PBEsol run on CeAsS (#129) (remark: the magnetic order is undecided) finished: net magnetic moment = 0.00 μB per atom
r2SCAN run on C15 Al2Ho finished: density = 6.12 g/cm³, energy above competing phases = -93 meV/atom, states at Fermi level = 0.65 per eV per atom [experiment: density = 6.095 g/cm³ (X-ray density)]
PBE run on NbK3Se4 (#36) finished: volume = 34.1 Å³ per atom
HSE06 run on Cu3TeS3Cl (#160) finished: calculated band gap = 1.82 eV
r2SCAN+rVV10 run on HfLiRbTe3 (#11) finished: density = 5.66 g/cm³, cohesive energy = 3.92 eV/atom
HSE06 run on BaCdS2O8 (#166) finished: net magnetic moment = 0.00 μB per atom
r2SCAN run on PdAgCs2Cl5 (#123) finished: formation energy = -1.44 eV per atom
r2SCAN+U+rVV10 run on MgMo(OH)6 (P1) finished: formation energy = -1.57 eV per atom
r2SCAN+rVV10 run on Sc3Au2F15 (#2) finished: shear modulus = 15 GPa, Young's modulus = 39 GPa
r2SCAN run on CuCs3O3 (#44) finished: volume = 26.7 Å³ per atom
r2SCAN run on RuSe2 (#205) finished: density = 8.08 g/cm³, cohesive energy = 4.31 eV/atom [experiment: density = 8.25 g/cm³ (pyrite), cohesive energy = 4.59 eV per atom (heats of formation)]
r2SCAN+rVV10 run on FrCs2AgAt4 (Cm) finished: net magnetic moment = 0.00 μB per atom